First-principles data

formula; symmetry; functional; remark; formation energy from the elements [eV atom⁻¹]
MoAgPt; Cmmm; r2SCAN+SOC; -; 0.1
CrCo3; Pmmn; MACE-MPA-0 (machine-learned potential); -; 0.0
CrMnO2F2; Cmmm; MS-PBEl; doubtful: it includes the strain energy of another functional's geometry; -2.2
CoAu3Ta4; P-3m1; OFR2; doubtful: it includes the strain energy of another functional's geometry; 0.4
VPd3; P6_3/mmc; DFT-r2SCAN; -; -0.3
Mo2VSe6; C2/m; SevenNet-l3i5 (machine-learned potential); doubtful: it includes the strain energy of another functional's geometry; -0.6
PuRu2; Fd-3m; DFT-PBEsol; -; -0.2
VCr5Sn2; P-4m2; DFT-PBEsol; -; 0.1
Ti2ZrMoC4; C2/m; rMS-RPBEl; doubtful: it includes the strain energy of another functional's geometry; -0.7
SrNiGa6; P4/mmm; MACE-MPA-0 (machine-learned potential); -; -0.4
Cu3NbS4; I-42m; DFT-r2SCAN; -; -0.7
Cs2Sb2TeSe3; P1; DFT-r2SCAN; -; -0.8
Mg2Sn2SiO8; C2/m; PBEsol+D3(BJ); -; -2.2
In2Cu3; R-3m; DFT-HSE06; -; 0.2
FeCoSn4; I422; PET-OMat-S (machine-learned potential); -; 0.0
MgGa2Te4; Aem2; BLYP+D3(BJ); doubtful: it includes the strain energy of another functional's geometry; -0.5